Calculated properties

When RhBiAs in P2₁/c is calculated with DFT-r2SCAN, the electric field gradient Vzz at As is -11.7 ×10²¹ V/m², the EFG asymmetry parameter η at the As site is 0.55, the modulus of the arsenic nuclear quadrupole coupling e²Qq/h is 88.1 MHz and the highest nuclear quadrupole resonance frequency of arsenic is 46.2 MHz.